First-principles data

gaseous SbH2(NEt2), name: (diethylamido)dihydridoantimony by B2GP-PLYP-D3(BJ)//ωB97X-D3(BJ) (remark: not checked against measurements) -> vertical IP 8.02 eV
cubic boron arsenide (F4̄3m, #216), Cd_B center, using elemental reference phases for the atomic chemical potentials by HSE06 hybrid DFT (remark: not converged with the cell's size; not checked against measurements) -> defect formation energy at mid-gap 3.62 eV, stable charge state q at midgap E_F -1 e, defect formation energy at the valence band maximum (q = +1) 3.94 eV, defect formation energy at the valence band maximum (q = 0) 4.04 eV, defect formation energy at the valence band maximum (q = -1) 4.54 eV
SiH3N(CH3)2 adsorbed on Si-terminated NbSi2(10-12) precovered with 16.9 Nb per nm², 1.53 nm² cell by rev-vdW-DF2 (remark: the surface itself rearranges; the layer rearranges into a lower form than its reference; an adsorbed state may be short-lived; it may split as it lands; the layer is metastable) -> d(N_ads–Nb_surf), shortest 2.28 Å, d(Si_ads–Nb_surf), shortest 2.61 Å, d(H_ads–Nb_surf), shortest 1.92 Å, C–N bond length in the adsorbate 1.48 Å, N–Si bond length in the adsorbate 1.86 Å, maximum Si–H bond distance in the adsorbate 1.70 Å
amorphous-phase In₂O₃, In atom (neighbours O at 2.10, 2.19, 2.20 and 2.39 Å; H at 1.75 Å; nearest metal In at 3.41 Å; 1.75 Å from the defect) at an O vacancy with one H 2.8 Å away (charge -1; as H on metal; the missing O was bonded to 4 In; the metals nearest to the vacant site are In at 1.8 Å, In at 2.1 Å, In at 2.1 Å, In at 2.6 Å and In at 3.7 Å) by HSE06 ΔSCF on r²SCAN geometries (remark: not checked against measurements; a learned potential made the glass; it may ionize in a larger cell; metals trap two of the electrons, and in HSE06 such forms are almost never as stable as charge +1; without the cell's charged background, about 0.2 eV higher per unit of positive charge) -> In 3d BE shift vs. mean In BE of the defect-free film -0.13 eV
monoclinic ZrO2 (P21/c), Ge on Zr's site next to Ge on Zr's site, charge -1, spin 1/2, about C1 symmetry, nucleus: Ge with 5 O at 1.85 to 1.97 Å, part of the defect, 4.15 Å from the atom with the most spin by DD-PBE0 on HSE06 geometries (remark: this charge is never the stable one) -> germanium-73 quadrupole coupling constant (QCC) -26.5 MHz, integrated spin magnetization in the atom's Voronoi volume 0.001 electrons
beta-gallium oxide, Zn_Ga-Liᵢ, lowest-energy structure taken separately for each charge by HSE06 hybrid DFT (remark: the supercell may bias an open shell's anisotropy; a charge isn't stable at this strain; not checked against measurements) -> defect level E(+2/+1) − E_v, (001) biaxial strain of -2% 0.512 eV
magnesium aluminate (Fd3̄m, #227), spinel-type structure, tensile loading in the [110] direction, remaining stresses relaxed to zero by r2SCAN meta-GGA -> effective elastic modulus of the slowest sound wave at tensile strain ε = 10% 32.3 GPa, effective elastic modulus of the slowest sound wave at tensile strain ε = 15% 10.2 GPa
amorphous In-Ga-Zn-O (In:Ga:Zn = 3:1:1), In atom (bonded to 6 O; 3.73 Å from the defect) at an O vacancy holding two H (charge +2; as one H on metal and a hydroxyl; the missing O was bonded to 4 In; nearest metals In at 2.1 Å, In at 2.5 Å, In at 2.6 Å, In at 3.1 Å and In at 3.7 Å) by r2SCAN meta-GGA (remark: such values missed their lab check, which had only other elements; a learned potential made the glass) -> ¹¹⁵In nuclear quadrupole coupling constant (C_Q) -188 MHz, EFG asymmetry parameter η 0.62
polar orthorhombic (Pca21) Hf0.5Zr0.5O2 with Zn on 3.12% of the cation sites and compensating vacancies on 1.56% of the O sites, (001) film at 0% biaxial strain, one quasi-random Zr16Hf15ZnO63 cell, uniform polarization reversal with the polar and spacer layers swapping roles by HSE06 on r²SCAN+rVV10 geometries (remark: not checked against measurements) -> ΔE_sw (switching barrier) 49.2 meV per formula unit
copper (Fm3̄m, #225), ordered alloy with hafnium at a site fraction x = 1/16 on the copper sublattice, Cu₁₅Hf (neutral, Im-3m), loaded in tension along [110] with the transverse and shear stresses relaxed by r2SCAN meta-GGA (remark: not checked against measurements; earlier instabilities weren't tested) -> tensile σ_ideal (first true-stress peak) 3.79 GPa, nominal tensile strain at the stress maximum 5.5 %, change in ideal tensile strength relative to the pure host -30.2 %
Al7BN8 (Cm), Li on B's site, an ordered alloy, in the growth that favours it most, with chemical potentials relative to the elements of -0.66 eV for Li and -1.72 eV for B by r²SCAN with HSE06 band edges (remark: the host itself is unstable; the chemical potentials are unsure; not converged with the cell's size; an unsure finite-size correction; not checked against measurements) -> defect formation energy at the valence band maximum (q = +4) 0.88 eV, defect formation energy at the valence band maximum (q = +3) 1.26 eV
tantalum interfacial diffusion at the coincidence-lattice interface of Mo(110) against Si₃N₄(0001) in its β phase, domain-matched at 15:2 surface unit cells, 19.5° twist, Si₃N₄ carrying strains of 3.6% and 1.5% by DFT (PBEsol) (remark: the same calculation in r2SCAN missed its lab check; an idealized interface) -> energy penalty for substitutional occupancy by Ta relative to its most stable state there 0.00 eV, relative stability of the Ta_Mo–V_Mo pair (energy above the most stable Ta state there) 0.94 eV, Ta interstitial(cy) energy relative to the Ta ground-state configuration there 0.93 eV
the reaction O2* → 2 O* on Rh(111) precovered with 1.3 hfac per nm², 1.57 nm² cell, hfac: hexafluoroacetylacetonate by harmonic transition-state theory on r²SCAN+rVV10//rev-vdW-DF2 (remark: the same calculation in rev-vdW-DF2 missed its lab check on clean surfaces' barriers; the slab's lower magnetic state isn't used) -> log10(k_1/s⁻¹), forward step, T = 200 °C 10.9, log10(k_1/s⁻¹), forward step, T = 300 °C 11.2, log10(k_1/s⁻¹), forward step, T = 400 °C 11.5, lg(k_rev/s⁻¹) at 300 °C, site-normalised, unit coverages -12.8
bare Pd(111) facet, reaction SiH2Cl2 → SiH2Cl* + Cl* (dissociative adsorption), 1.05 nm² surface cell by rev-vdW-DF2//r²SCAN+rVV10 (remark: not checked against measurements; its electronic state is in doubt; other bonds change too) -> energy of reaction, from isolated reactants to product -1.92 eV
polar orthorhombic (Pca21) HfO2 with Ti on 6.25% of the cation sites, (001) film at +1% biaxial strain, one quasi-random Hf30Ti2O64 cell by r²SCAN+rVV10 -> mean displacement of the anions along the polar axis from the cubic fluorite positions 0.268 Å, mean in-plane stress (tensile positive) 4.2 GPa
gaseous GaH2(NMe3), name: dihydrido(trimethylamine)gallium by binary-encounter-Bethe (BEB) theory on G0W0 levels//ωB97X-D3(BJ) (remark: not checked against measurements) -> electron-impact ionization rate constant (Maxwellian EEDF, T_e = 2 eV) 1.2e-15 m³/s, electron-impact ionization rate constant (Maxwellian EEDF, T_e = 3 eV) 5.9e-15 m³/s, electron-impact ionization rate constant (Maxwellian EEDF, T_e = 5 eV) 2.8e-14 m³/s, electron-impact ionization rate constant (Maxwellian EEDF, T_e = 10 eV) 1.2e-13 m³/s
an O vacancy in amorphous In-Hf-Zn oxide (In:Hf:Zn = 3:1:2), mean over sites, Fermi level at the conduction band minimum, against ½O2 by r2SCAN meta-GGA (remark: a learned potential made the glass; not checked against measurements; some of its traps are shallow in r2SCAN, and may ionise in a larger cell; at some sites another trap is over 1 eV lower) -> defect formation energy, q = 0 3.99 eV
MoOF4 adsorbed on Mo(110) precovered with 10.7 CO per nm², 1.12 nm² cell by rev-vdW-DF2 (remark: a ligand has nearly left the adsorbed molecule) -> d(F_ads–Mo_surf), shortest 2.15 Å, maximum Mo–F bond distance in the adsorbate 2.45 Å, Mo–O bond length in the adsorbate 1.66 Å
amorphous InZnO_x (In/Zn = 2/1), O atom (bonded to 2 In and 2 Zn; 3.08 Å from the defect) at an O vacancy (charge 0; the missing O was bonded to 3 In; nearest metals In at 1.6 Å, In at 2.0 Å, In at 2.1 Å, Zn at 3.6 Å and Zn at 3.6 Å) by r2SCAN meta-GGA (remark: such values missed their lab check; a learned potential made the glass) -> NQCC C_Q for ¹⁷O -3.78 MHz, EFG asymmetry parameter η 0.73
(Nd, Ta) co-doped anatase TiO₂ (1 Nd_Ti + 1 Ta_Ti in 16 f.u.), lowest-energy configuration found, zero stress, space group P1 by DFT (PBEsol) (remark: not checked against measurements) -> softest optical mode frequency at Γ (48 atoms per cell, LO-TO splitting not included) 53 cm^-1, frequency of the highest zone-center optical mode (48 atoms per cell, no LO/TO splitting) 905 cm^-1
the reaction CFCCHC(CF2)O* → CF2CCHCCF* + O* on Al/Cu-terminated θ-CuAl2(101) by harmonic transition-state theory on rev-vdW-DF2 (remark: this method missed its lab check on barriers) -> lg(k_rev/s⁻¹) at 300 °C, site-normalised, unit coverages -2.8
amorphous InZnO_x (In/Zn = 1/2), Zn atom (bonded to 4 O at 1.96 to 2.02 Å), melt-quench model no. 6, without defects by r2SCAN meta-GGA (remark: such values missed their lab check; a learned potential made the glass) -> ⁶⁷Zn NMR quadrupolar coupling parameter C_Q 27.5 MHz, EFG asymmetry parameter η 0.32
the second intermediate in the aqueous cleavage of the Si-N bond of Si(OPO(OH)2)(OH)2-NHSiH3 (a cluster model of nitride in phosphoric acid) by two HF, 3 further explicit waters, etchant at 1 mol/L, its parts already together, associative path; at this point: adduct by ωB97M-V/SMD//B3LYP-D4 -> Wiberg index of the scissile Si–N bond to the leaving group 0.44, intrinsic atomic orbital (IAO) charge on the Si center 1.91 e, IAO atomic charge on the departing N atom -0.94 e, new-bond Si–F Wiberg index 0.51
layered hexagonal (held flat) GaN with Sr on 12.5% of the cation sites and Hf on 12.5% of the cation sites, stress-free, one quasi-random Ga36Sr6Hf6N48 cell by r2SCAN meta-GGA (remark: not checked against measurements) -> a-axis length 3.477 Å, c 4.816 Å
the gas-phase abstraction Ru(cod)(CO)3 + NH2 → Ru(cyclo[CH2CH2CHCHCH2CHCHCH])(CO)3 + NH3, cod: 1,5-cyclooctadiene by PBE0-D3(BJ)//ωB97X-D3(BJ) (remark: the same calculation in ωB97M-V missed its lab check on activation energies) -> ΔH‡ (298 K, doublet path, vs. separated reactants) -5.5 kJ mol⁻¹
amorphous SiO₂ surface model (OH coverage = 4.1 nm⁻²), band of the Mo-Cl stretch of Cl bonded to Mo (mixed with the Mo-O stretch of OH bonded to Mo and Si; 2 modes per cell) at the reacting site before the step O-H* + O-MoCl4* → (O)2MoCl3* + HCl (earlier: MoCl5 binds at O-H and loses Cl as HCl), cell area 1.5 nm² by r²SCAN+rVV10 (remark: one small patch, and a learned potential made the glass; less sure, as it couples to atoms that were held) -> contribution of the assigned motion to the band 46 %
interstitial H in amorphous In-Sn-Zn oxide (In:Sn:Zn = 1:1:1), mean over samples by r2SCAN meta-GGA (remark: a learned potential made the glass; not checked against measurements; the RPA puts such levels lower in energy; some of its traps are shallow in r2SCAN, and may ionise in a larger cell) -> (+1/-1) charge transition level below the conduction band minimum, between the most stable site of each charge state -0.91 eV
gas-phase dissociative electron attachment e⁻ + Hf(NMe2)(OH)3 → Hf(NMe2)(OH)2⁻ + OH by CCSD(T)//ωB97X-D3(BJ) (remark: not checked against measurements) -> 0 K thermochemical threshold energy 5.16 eV
hydroxylated monoclinic HfO2(-111), with 2.3 terminal OH, 2.3 bridging OH and 2.3 H2O per nm², one impact of a neutral 50 eV Ar atom, incident along the normal, aimed at a point 0.1 Å from the highest Hf atom, on a line that passes 1.78 Å from O 1.0 Å below the top and 0.10 Å from Hf 2.1 Å below the top, slab at 0 K, depths below the host's highest atom, negative above it by r²SCAN molecular dynamics (remark: the pseudopotentials make the closest collision's repulsion too high; the total energy wasn't well conserved; one trajectory, not a mean) -> kinetic energy (KE) of the bombarding particle after 0.8 fs 50.03 eV, kinetic energy (KE) of the bombarding particle after 5 fs 50.04 eV, kinetic energy (KE) of the bombarding particle after 9.2 fs 49.82 eV, kinetic energy (KE) of the bombarding particle after 13.4 fs 48.53 eV, kinetic energy (KE) of the bombarding particle after 17.6 fs 40.50 eV, kinetic energy (KE) of the bombarding particle after 23.1 fs 0.87 eV
diamond cubic silicon, Ge_Si-Siᵢ, M_tot = 1 μ_B at q = +1, M_tot = 0 μ_B at q = 0, metastable state at q = +1 by HISS (remark: it has rearranged away from the named sites; one charge is never the lowest (negative U); from an extrapolated curve; such barriers missed their lab check, and real ones can be far lower) -> electron capture barrier E_b (classical, CCD, initial charge state q = +1) 0.47 eV, classical barrier to hole trapping by the defect in charge state 0, from configuration-coordinate curves 0.10 eV
4H-silicon carbide (P6₃mc, #186), F_C-Mg_Si, lowest-energy structure taken separately for each charge by r2SCAN meta-GGA (remark: not checked against measurements) -> minimum eigenvalue of the elastic dipole tensor P(q = -1), electron chemical potential at the VBM (positive for a defect that expands the host) 0.7 eV, middle eigenvalue of the elastic dipole tensor, charge state -1, E_F at the valence band maximum (positive for lattice expansion) 9.8 eV, maximum principal elastic dipole, charge -1, E_F − E_VBM = 0 (positive for expansion) 34.0 eV
vapor-phase ligand metathesis of Ni(CH₂CHCH₂)₂ with GeH₄ giving NiH(CH₂CHCH₂) and GeH₃CH₂CHCH₂ by transition-state theory with Eckart tunneling on ωB97M-V//ωB97X-D3(BJ) (remark: not checked against measurements) -> log10 of the per-collision reaction probability at 100 °C in the high-pressure limit -17.0, log10 of the per-collision reaction probability at 200 °C in the high-pressure limit -13.3, log10 of the per-collision reaction probability at 300 °C in the high-pressure limit -11.6, log10 of the per-collision reaction probability at 400 °C in the high-pressure limit -10.4